Within DFT (PBEsol), CdHgZn2Te4 [R3m] (+2.25% biaxial strain in the (0001) plane) is found to have a volume of 32 Å³/atom.
Li2ClI [P4mm] was studied in rev-vdW-DF2, where its calculated band gap equals 4.4 eV.
PtCd2 [Fm-3m] was studied in revPBE+SOC, where its calculated band gap equals 0.0 eV.
A nanosheet of SnGeSe2 (uniaxial ε = -1% along the shortest lattice translation) was studied in rev-vdW-DF2 (remark: doubtful: the k-points may have missed a band edge, or a crossing of bands), where its calculated smallest direct gap equals 1.262 eV.